Computed values

Task: estimate the r²SCAN result for Sr₂In₃(100) (Fdd2) (11.3 Å film).
Answer: ⟨dNN⟩ 3.120 angstrom, vertical distance between the film's topmost and bottommost nuclei 9.939 angstrom and minimum atomic pair distance r_min 2.881 angstrom

Q: What does r²SCAN give for In substituting for Pd in PdSe2 (Pa-3) (1 in 8)?
A: The D(E) averaged from about 0.4 eV below to about 0.4 eV above EF is 0.532 states/eV per atom.

Q: What does HSE06 give for Sr₂TiPd₃As₄ (P4̄m2)?
A: The E_f is -0.97 eV/atom.

Q: What does HSE06 give for Mn₂Ti₃O₈ (C2/m) (remark: not the ground state)?
A: The largest local spin magnetic moment μ_spin is 4.576 Bohr magnetons.

Q: What does LDA give for Srᵢ[0] in Sr₂HfIrO₆ (C2/m) (30-atom cell)?
A: The D(E) averaged from about 0.4 eV below to about 0.4 eV above EF is 0.329 states/eV per atom, the cell spin magnetic moment is 0.005 Bohr magnetons and the largest local spin magnetic moment μ_spin is 0.002 Bohr magnetons.

Q: What does TM give for Y_Al[0] (12-fold site) in YMn₄Al₈ (I4/mmm) (26-atom cell)?
A: The D(E) averaged from about 0.4 eV below to about 0.4 eV above EF is 0.681 states/eV per atom.

Q: What does PBEsol give for Mo₄GaGeC₂(112̄0) (P6̄m2) (6.2 Å film)?
A: The specific surface energy is 2.46 J m⁻².

Task: estimate the PBEsol+D3(BJ) result for Al_Si (site 1 of 2) in keatite (silica) (P4₃2₁2) (1 in 12) (remark: doubtful: it includes the strain energy of another functional's geometry).
Answer: ΔE_sub 2.44 eV

Q: What does PBEsol give for the (010) surface of Sr2GeO4 (Fddd) (10.4 Å film)?
A: The EA is 2.47 eV.

Q: What does r²SCAN give for Pb_Al (site 1 of 2) in Ni₄ZnAl₃ (P4/mmm) (1 in 12)?
A: The cell length a is 2.893 angstrom, the lattice constant c is 11.50 angstrom, the average nearest-neighbor distance at the 8-coordinate dopant site is 2.629 angstrom and the volume change per atom is 2.873 %.

Task: estimate the PET-OMat-S (machine-learned potential) result for Ca₃Mg₂Ag (P4/mmm).
Answer: Voigt–Reuss–Hill shear modulus 12.35 GPa, E_VRH 32.06 GPa, C11 38.29 GPa, C12 20.39 GPa, C13 23.01 GPa and C33 29.76 GPa

Q: What does r²SCAN give for LuNi(010) (Pnma) (6.0 Å film)?
A: The ⟨dNN⟩ is 2.556 angstrom, the vertical distance between the film's topmost and bottommost nuclei is 3.873 angstrom and the minimum atomic pair distance r_min is 2.399 angstrom.

Q: What does r²SCAN give for HfCu2Ni (Pmn21)?
A: The ρ_calc is 11.26 g/cm^3, the ⟨dNN⟩ is 2.532 angstrom, the average distance from Ni to its 12 nearest neighbors is 2.661 angstrom and the average distance from Cu to its 12 nearest neighbors is 2.667 angstrom.

Q: What does HSE06 give for Ba_Sr in Sr₂IrPt₃Ge₄ (C222) (1 in 6)?
A: The ΔE_sub is 0.38 eV.

Task: estimate the SOGGA result for ordered Na₀.₅Li₀.₅NbSe₂ (P3̄m1).
Answer: hole effective mass (harmonic mean over directions) 0.699 m₀

Q: What does HSE06 give for Pb₄SnSe₄Te(010) (Cm) (8.7 Å film)?
A: The EA is 3.38 eV.

Task: estimate the PBEsol result for Nb_Ta[0] (next to 6 Mo, 2 Nb and 6 Ta) in Ta₄NbMo₃ (Pmmm) (32-atom cell, from the pure elements).
Answer: ΔEf 0.08 eV

Task: estimate the HSE06 result for Al_Cu[0] (site 2 of 3) in ordered Ta₀.₅Nb₀.₅CuAl (Amm2) (36-atom cell, from the pure elements) (remark: doubtful: it includes the strain energy of another functional's geometry).
Answer: ΔEf -0.24 eV

Task: estimate the PBEsol result for a neutral Zr vacancy in Zr4Co7Ge6 (Im-3m) (34-atom cell, from the pure elements).
Answer: ΔEf 3.67 eV

Task: estimate the r²SCAN result for W₃CrB₄(100) (Imm2) (4.6 Å film).
Answer: D(E) averaged from about 0.2 eV below to about 0.2 eV above EF 0.539 states/eV per atom, spin polarization near the Fermi level -1.12 % and largest local spin magnetic moment μ_spin 2.852 Bohr magnetons

Q: What does PET-MAD-S 1.6 (machine-learned potential) give for Au_Ag (next to 6 Ag and 6 Al) in NiAg₂Al₅ (R3m) (1 in 8)?
A: The ΔE_sub is -0.47 eV.

Q: What does TASK give for V_Ge[0] (4-fold site) in HfGe₄SiN₈ (R3m) (28-atom cell) (remark: doubtful)?
A: The cell spin magnetic moment is 4 Bohr magnetons.

Task: estimate the HSE06 result for CsKAs₃ (Fmmm).
Answer: average volume per atom 37.1 Å³/atom

Q: What does r²SCAN give for Y_Al[0] in ordered YGa₁.₅Al₁.₅ (R3̄m) (32-atom cell, from the pure elements)?
A: The ΔEf is 0.77 eV.